DFT results

According to WC, GaRhIrTi (F$\bar{4}$3m) has a formation energy of -0.79 eV per atom.
According to SevenNet-0 (machine-learned potential), D019 SnFe$_{3}$ (shear strain of +3.6% between the [11$\bar{2}$0] and [0001] directions) has an energy relative to the unstrained cell of 1.858 meV/atom and a shear stress of 1.171 GPa.
At the HSE06 level, CuNiSc (Cmcm) (remark: doubtful: it includes the strain energy of another functional's geometry) shows a formation energy of -0.36 eV per atom.
According to HSE06, ZnNb$_{2}$C (P6$_{3}$/mmc) (biaxial ε$_{∥}$ = -1%, (10$\bar{1}$0) plane) has a lowest optical phonon at the zone centre (negative if imaginary) of 71.40 cm⁻¹.
According to HSE06, MoTiN$_{2}$ (P312) has a volume of 9.6 Å³ per atom.
At the PET-OMAD-S (machine-learned potential) level, CaTaGe (P4/nmm) shows a formation energy of -0.47 eV per atom.
At the LDA (VWN) level, PdLiH (P4/mmm) shows a density of states within about 0.2 eV of the Fermi level of 0.146 states/eV per atom.
At the r²SCAN level, Ti$_{2}$HfS$_{2}$Se$_{4}$ (P3m1) (remark: doubtful: it includes the strain energy of another functional's geometry) shows a formation energy of -1.45 eV per atom.
According to r²SCAN, PbSrNa$_{2}$Cl$_{6}$ (R3) (shear strain of +3.38% between the [11$\bar{2}$0] and [1$\bar{1}$00] directions) has a static dielectric constant of 7.9.
According to PET-OMAD-S (machine-learned potential), ordered Cd$_{0.25}$Zn$_{0.75}$O (P$\bar{4}$3m) (remark: without LO-TO splitting) has a highest zone-center phonon frequency of 508 cm⁻¹.
At the PBEsol level, Ti$_{3}$VSi$_{2}$Ge$_{2}$ (Pm) shows a density of states within about 0.2 eV of the Fermi level of 0.611 states/eV per atom, a shear modulus (Hill average) of 79.22 GPa, a Young's modulus (Hill average) of 202.4 GPa, a Poisson's ratio (Hill average) of 0.277, a longitudinal speed of sound in a polycrystal of 6.776 km/s and a transverse speed of sound in a polycrystal of 3.761 km/s.
According to HISS+SOC, Hg2Zn2SSe3 (R3m) has a theoretical band gap of 0.85 eV.